GaAl₆P₄As₃ (space group R3m, #160) by PBEsol -> atomic volume 21.5 Å^3/atom
TiGaCl6 (space group R-3) by r2SCAN -> atomic volume 22.0 Å^3/atom
CsKNb2O6 (space group Amm2) by r2SCAN -> atomic volume 14.2 Å^3/atom
InRh₆Ir (space group P4/mmm, #123), -1.5% strain applied along the [001] axis by PBEsol -> atomic volume 14.2 Å^3/atom
MnLa₂CdO₆ (space group R3, #146), ordered R3 structure with 43% unlike-atom pairs by PBEsol -> atomic volume 13.0 Å^3/atom
LaNd2SnO (space group P4/mmm) by PET-OMat-S (machine-learned potential) -> atomic volume 25.0 Å^3/atom
WYO₄ (space group Cmmm, #65) by PBEsol -> atomic volume 12.9 Å^3/atom
Na2Ta2Se3S (space group P3m1), -2% biaxial strain in the (0001) plane by r2SCAN -> atomic volume 19.0 Å^3/atom